With PBEsol+U, we obtain for BeCuAuSiSe4 (#82) (remark: doubtful: the cell and its end members may not have kept one structure) an enthalpy of mixing ΔH_mix from the I-42m end members BeCu2SiSe4 and BeAu2SiSe4 of 2.508 meV per atom.